{"formula": "H-covered Si(001)-2×1 with rebonded SB steps", "case": "reaction SiHCl3(g) + H* → SiHCl2* + HCl(g) (exchange with a surface group; the two bonds swap partners) at a surface Si atom that is rebonded to a step, 4.73 nm² cell", "xc": "RPBE//r2SCAN+rVV10", "remark": "not checked against measurements", "E_ads before reaction (negative = bound) [eV]": 0.36, "E_rxn (separated products vs. separated reactants) [eV]": 0.84, "ΔE_rxn from the separated reactants to the adsorbed products, prior to desorption [eV]": 1.15, "desorption energy of the gaseous product [eV]": -0.31}